First-principles data

| Crystal | Space group | Theory | Cell volume per atom [Å³/atom] |
|---|---|---|---|
| ordered Si$_{0.5}$Ge$_{0.5}$ | Imm2, orthorhombic | GFN1-xTB (tight binding) | 23 |